First-principles data

When HfNbC2 (space group P4/nmm) (2 + 2 superlattice) is calculated with PBEsol, the formation energy is -0.82 eV per atom.
We ran PET-OMAD-S (machine-learned potential) on cubic Cs3RbBr4 (space group Pm-3m) and found that its formation energy is -1.87 eV per atom.